Simulation summary

- tetragonal CrFeTeO6 (P42nm): r2SCAN+rVV10 formation energy -1.72 eV atom⁻¹
- rhombohedral ScRbSe2 (R-3m): r2SCAN+rVV10 crystal density 4.42 g cm⁻³, ΔE vs. competing phases -64 meV per atom, cohesive energy 4.48 eV atom⁻¹
- GaSbO4 (Cmmm): hybrid DFT (HSE06) calculated bandgap 2.99 eV
- RhSb2 (P21/c), (100) surface: DFT (r2SCAN) surface energy per unit area 0.92 J/m²
- tetragonal cerium tetraboride (P4/mbm): DFT (PBEsol) crystal density 5.93 g cm⁻³, ΔE vs. competing phases -125 meV per atom, DOS at the Fermi level 0.62 per eV per atom [experimental value: density 5.74 g/cm³ (theoretical density)]
- cubic Zn2Zr3O (P4132), He_i center: DFT (r2SCAN) binding energy of a single interstitial He atom -2.64 eV, ΔV on adding one He atom 7.6 Å³, change in total magnetization of the cell upon insertion of one He atom -1.1 μB
- inverse trirutile Mn2TeO6 (P42/mnm): hybrid DFT (HSE06) largest site-resolved magnetic moment 3.36 μB, magnetisation μ0M 0.00 T, energy advantage of parallel spin alignment over the best alternative arrangement -30 meV per magnetic atom
- Zr5RuSb2 (I4/mcm), interstitial H: DFT (r2SCAN) binding energy of a single interstitial H atom 1.21 eV, ΔV on adding one H atom -1.0 Å³, change in total magnetization of the cell upon insertion of one H atom 0.00 μB